Q: What does DFT (PBE) give for LaBi2GaBr3 [P4/mmm] (remark: doubtful: the cell and its end members may not have kept one structure)?
A: The formation energy referenced to the Pm-3m phases of La3GaBr3 and Bi3GaBr3 is -4.823 meV atom⁻¹.